WMo3S2Te6 [Imm2], +1.5% biaxial strain in the (010) plane | MS2 | electron effective mass m* 0.58 m_e
2H-GaAs, -3% biaxial strain in the (11-20) plane | LDA | electron effective mass m* 0.14 m_e; vs lab value: unstrained GaAs (phase not stated): electron mass 0.067 m_e (zone centre)
InAsS4 [I-4] | SCAN+rVV10 | electron effective mass m* 0.83 m_e
BaPbSn2O6 [Amm2], -1% biaxial strain in the (001) plane | GGA-PBEsol | electron effective mass m* 0.26 m_e
C9H8BrNO2 [P-1], at 8 GPa | r2SCAN+D4 (remark: doubtful) | electron effective mass m* 2.90 m_e
LuSiO [R-3m] | LAK (remark: doubtful) | electron effective mass m* 0.29 m_e
alpha-KrF2 [I4/mmm], at 2 GPa | r2SCAN+D3(BJ) | electron effective mass m* 0.99 m_e
C4H4TlI3N2 [P-1] | HSE06+D3(BJ) (remark: doubtful) | electron effective mass m* 1.75 m_e